First-principles data

PBEsol run on ordered W0.5Mo0.5Si2 (C2/m), -1% axial strain in the [100] direction finished: V/N = 13.3 A^3/atom
PET-MAD-S 1.6 (machine-learned potential) run on GaAl11 (Amm2), [010]–[001] shear strain: +1.12% finished: strain energy = 0.168 meV per atom, shear stress τ = 0.306 GPa